DFT results

- Zn–acac bond cleavage (Zn(acac)* → Zn* + acac*) on the Ru(0001) facet, acac: acetylacetonate: harmonic transition-state theory on rev-vdW-DF2 (remark: this method missed its lab check on barriers; the saddle has no imaginary mode on a rigid slab) log10 of the rate constant of the forward reaction in s⁻¹ at 200 °C 11.2, log10 of the rate constant of the forward reaction in s⁻¹ at 300 °C 11.4, log10 of the rate constant of the forward reaction in s⁻¹ at 400 °C 11.6, 300 °C reverse rate constant per site at unit coverages, log10(k/s⁻¹) 9.2